Calculated properties

At the RPBE//rev-vdW-DF2 level, the reaction RuCp2* → Ru(cyclo[CCHCHCHCH])(Cp)* + H* on Ru(0001) precovered with 5.0 O per nm² (1.59 nm² cell) (remark: any barrier to entering the layer is left out) shows an ETS relative to the gas-phase reactant of 1.02 eV.
According to r²SCAN+rVV10//rev-vdW-DF2, the bond scission of adsorbed SiH2I2 that gives SiHI2* and H* on molybdenum (110) (remark: the same calculation in rev-vdW-DF2 missed its lab check; it probably has a faster way to split; only an estimate, as no saddle converged; a reactant or product has no intact minimum) has an ETS relative to the gas-phase reactant of -0.90 eV.